Calculated properties

At the r²SCAN on r²SCAN+rVV10 geometries level, an O atom (in Cl3H3HfO4Ta; bonded to H and Ta; donating an H bond to O) of the adsorbed product of the step Ta-O-H* + HfCl4 → Ta-O-HfCl3* + HCl (earlier: TaCl5 binds at O-H and loses Cl as HCl, then H2O replaces the grafted group's Cl with OH, releasing HCl (four times)) on α-cristobalite SiO2(101) surface with 4.9 single silanol groups per nm² (areal coverage of 0.61 per square nanometer) (remark: the product may have lower forms) shows a Bader atomic charge q(O) in the electronic ground state of -1.29 e, a net Bader charge of the core-ionized oxygen atom, core-hole charge included of -0.80 e and an adsorbate's uptake of Bader electrons in response to core ionisation (overstates the charge transfer) of 0.15.
At the r²SCAN on r²SCAN+rVV10 geometries level, an O atom (in C5O5W; bonded to C, and to Ru of the surface; O-C 1.21 Å, O-surface Ru 2.28 Å) of reacted W(CO)6 (split into C5O5W (on Ru) and CO (on Ru)) on pristine ruthenium (0001) substrate (areal coverage of 0.99 per square nanometer) (remark: other products may be lower) shows a Bader atomic charge q(O) in the electronic ground state of -1.16 e, a net Bader charge of the core-ionized oxygen atom, core-hole charge included of -0.76 e and an adsorbate's uptake of Bader electrons in response to core ionisation (overstates the charge transfer) of 0.85.
At the r²SCAN on r²SCAN+rVV10 geometries level, a surface O atom (bonded to Zn and Ga, and to Al of the adsorbate; 0.6 Å below the adsorbate-free surface's top heavy atom) beside the adsorbed product of the step O-AlMe(OiPr)* + H2O → O-Al(OH)(OiPr)* + CH4 (earlier: AlMe2(OiPr) monomer binds at O-H and loses Me as CH4) on amorphous InGaZnO4 with a surface OH density of 6.9 nm⁻² (areal coverage of 0.86 per square nanometer) (remark: one small patch, and a learned potential made the glass; the surface is metastable, as it has a lower form; the product may have lower forms) shows a Bader atomic charge q(O) in the electronic ground state of -1.43 e and a net Bader charge of the core-ionized oxygen atom, core-hole charge included of -0.84 e.
According to r²SCAN on r²SCAN+rVV10 geometries, a surface O atom (bonded to H and 2 Al, and to Sn of the adsorbate; donating 2 H bonds to O; 0.1 Å above the adsorbate-free surface's top heavy atom) beside reacted SnF4 (split into F3HOSn (with OH from the slab, on O) and F (on Al)) on hydroxyl-terminated α-Al2O3(0001) at a bridging OH coverage of 15.3 nm⁻² (areal coverage of 0.73 per square nanometer) (remark: other products may be lower) has a Bader atomic charge q(O) in the electronic ground state of -1.43 e and a net Bader charge of the core-ionized oxygen atom, core-hole charge included of -1.09 e.
At the r²SCAN level, an interstitial carbon atom in β-gallium(III) oxide (q = +2) shows a Bader partial charge q on one oxygen atom lying 2.9 Å from the defect center of -1.28 e, a Bader partial charge q on one gallium atom lying 3.0 Å from the defect center of 1.91 e, a Bader partial charge q on one oxygen atom lying 3.1 Å from the defect center of -1.30 e, a net Bader charge of one gallium atom located 3.2 Å from the center of the defect, for the lower-valued of 2 kinds of site there of 1.91 e, a partial charge q from Bader analysis of one Ga atom 3.2 Å away from the defect center, the higher in signed value of 2 types there of 2.00 e and a Bader partial charge q on one oxygen atom lying 3.2 Å from the defect center of -1.28 e.
According to r²SCAN on r²SCAN+rVV10 geometries, a surface O atom (bonded to 3 Hf, and to Hf of the adsorbate; 1.3 Å below the adsorbate-free surface's top heavy atom) beside intact adsorbed HfBr4 on hydroxylated monoclinic HfO2(-111) surface (2.3 terminal OH/nm², 2.3 bridging OH/nm²) (areal coverage of 0.76 per square nanometer) (remark: at best metastable, as a reacted form is lower; a bond of the surface opens) has a Bader atomic charge q(O) in the electronic ground state of -1.38 e and a net Bader charge of the core-ionized oxygen atom, core-hole charge included of -0.84 e.
At the r²SCAN on r²SCAN+rVV10 geometries level, an O atom (bonded to S) of intact adsorbed MeSO3H on clean TiN(100) (areal coverage of 0.86 per square nanometer) (remark: at best metastable, as a reacted form is lower) shows a Bader atomic charge q(O) in the electronic ground state of -1.31 e.
According to r²SCAN, aluminum replacing tin neighboring niobium replacing tin in tetragonal rutile tin dioxide (q = 0) has a mean Bader charge on 2 O atoms at 1.3 Å from the defect centre of -1.28 e, a mean Bader charge on 2 O atoms at 2.4 Å from the defect centre of -1.36 e, a mean Bader charge on 2 O atoms at 2.6 Å from the defect centre of -1.26 e, a mean Bader charge on 2 O atoms at 3.3 Å from the defect centre of -1.38 e, a mean Bader charge on 2 O atoms at 3.5 Å from the defect centre of -1.27 e and a Bader partial charge q on one oxygen atom lying 4.0 Å from the defect center of -1.29 e.
According to r²SCAN, an O atom (bonded to 3 Zr at 2.06 to 2.11 Å; 4.2 Å into the amorphous ZrO2 from the electrode's outer plane) in a stack of non-crystalline ZrO2 confined between the (001) faces of two TiN electrodes (remark: one small model of the interface; the stack has a lower, rebuilt form) has a net atomic charge of O from Bader analysis of the ground state of -1.36 e and an electron gain Δn at the core-hole site (bands within ~1 eV of EF) of 0.00.
At the rev-vdW-DF2 level, the transition state for diffusion of O into the Si-terminated IrSi(011) surface (axes b < a < c, the most weakly bound atom of an adsorbed layer of 5.1 O atoms/nm² (4 per cell), with the others left on the surface, between its most stable site on the surface and that up to 2.15 Å deep) (remark: the layer reconstructs the surface, and other reconstructions may be lower; a whole plane shifted sideways, so it may depend on the slab's size; the saddle leads to a state with another adatom moved) shows a Bader charge on O of -1.21 e.
According to r²SCAN, an interstitial hydrogen atom in HZO in #7 (polar o-phase, (001) planes stacked Hf/Zr/Hf/Zr, q = +1) has a Bader partial charge q on one oxygen atom lying 3.7 Å from the defect center of -1.34 e, a Bader partial charge q on one oxygen atom lying 4.0 Å from the defect center of -1.34 e, a mean Bader charge on 2 O atoms at 4.2 Å from the defect centre of -1.33 e, a Bader partial charge q on one zirconium atom lying 4.3 Å from the defect center of 2.67 e and a Bader partial charge q on one oxygen atom lying 4.5 Å from the defect center of -1.33 e.
According to r²SCAN on r²SCAN+rVV10 geometries, an O atom (bonded to O, and to Si of the surface) of intact adsorbed O2 on clean C54 TiSi2(001) surface (areal coverage of 0.64 per square nanometer) (remark: the thin slab distorts; the surface is metastable, as it has a lower form; at best metastable, as a reacted form is lower) has a Bader atomic charge q(O) in the electronic ground state of -0.80 e, a net Bader charge of the core-ionized oxygen atom, core-hole charge included of -0.57 e and an adsorbate's uptake of Bader electrons in response to core ionisation (overstates the charge transfer) of 0.75.
According to r²SCAN on r²SCAN+rVV10 geometries, a surface O atom (bonded to Ir, and to W of the adsorbate; 0.8 Å above the adsorbate-free surface's top heavy atom) beside reacted WCl6 (split into Cl5W (on Ir and O) and Cl (on Ir)) on Ir(111) with a quarter monolayer of O adsorbed at fcc hollows in a (2×2) pattern (areal coverage of 0.98 per square nanometer) (remark: other products may be lower) has a Bader atomic charge q(O) in the electronic ground state of -0.87 e and a net Bader charge of the core-ionized oxygen atom, core-hole charge included of -0.63 e.
According to r²SCAN, O bound to the N vacancy in tantalum nitride in #187 (O adjacent to 6 Ta and 8 N) has a Bader charge on O of -1.32 e and an O Bader volume of 9.2 Å^3.
According to r²SCAN, gallium replacing zirconium neighboring an oxygen vacancy in m-zirconium dioxide (charge -1, on the O site with 3 Zr at 2.05 to 2.16 Å, atom: O with 1 Ga at 2.08 Å and 3 Zr at 2.20 to 2.27 Å, 2.1 Å from the defect) has a ground-state q_Bader(O) of -1.34 e and an O Bader charge variation ΔQ with respect to the perfect lattice of 0.02 e.
At the r²SCAN level, indium replacing zinc neighboring an oxygen vacancy in wurtzite zinc oxide (q = +1) (remark: the vacancy's electrons may be shared out unevenly) shows a mean Bader charge on 2 O atoms at 3.8 Å from the defect centre of -1.27 e.
At the r²SCAN level, C on La's site in hexagonal La2O3 in P-3m1 (charge +1, on the O site with 4 La at 2.37 to 2.45 Å, atom: O with 5 La at 2.42 to 2.87 Å, 3.5 Å from the defect) shows a ground-state q_Bader(O) of -1.40 e and an O Bader charge variation ΔQ with respect to the perfect lattice of 0.04 e.
According to r²SCAN, an O atom (bonded to 4 Hf at 2.12 to 2.31 Å; 4.3 Å into the monoclinic HfO2(010) from the electrode's outer plane) in a stack of Mo(110)/m-HfO2(010)/Mo(110) (+5.6 O/nm²) (remark: one small model of the interface) has a net atomic charge of O from Bader analysis of the ground state of -1.38 e and an electron gain Δn at the core-hole site (bands within ~1 eV of EF) of 0.00.
According to r²SCAN, arsenic replacing germanium neighboring an interstitial hydrogen atom in rutile germania (charge 0, atom: O with 1 H at 0.98 Å, 2 Ge at 1.92 Å, 1 As at 2.31 Å and 1 O at 2.44 Å, 1.0 Å from the defect) has a ground-state q_Bader(O) of -1.29 e and an O Bader charge variation ΔQ with respect to the perfect lattice of 0.00 e.
At the r²SCAN level, an added O atom (bonded to 5 Ta at 2.11 to 2.54 Å; in the electrode's outer plane) at O on N's site (in the electrode's outer plane) in a stack of TaN(001)/m-HfO2(001)/TaN(001) stack (remark: one small model of the interface; the stack has a lower, rebuilt form) shows a net atomic charge of O from Bader analysis of the ground state of -1.37 e.
According to r²SCAN on r²SCAN+rVV10 geometries, an O atom (bonded to H and C; donating an H bond to O) of intact adsorbed acetylacetone (enol) on (111)-oriented CoSi2 with a bare surface ending in the atomic planes Si, Co, Si (areal coverage of 0.91 per square nanometer) has a Bader atomic charge q(O) in the electronic ground state of -1.23 e, a net Bader charge of the core-ionized oxygen atom, core-hole charge included of -0.80 e and an adsorbate's uptake of Bader electrons in response to core ionisation (overstates the charge transfer) of 0.67.
At the r²SCAN on r²SCAN+rVV10 geometries level, an O atom (in C4O4W; bonded to C) of the adsorbed product of the step W(CO)5* → W(CO)4* + CO* (earlier: W(CO)6 dissociates at its bond to CO) on pristine molybdenum (110) substrate (areal coverage of 0.89 per square nanometer) (remark: the product may have lower forms) shows a Bader atomic charge q(O) in the electronic ground state of -1.11 e.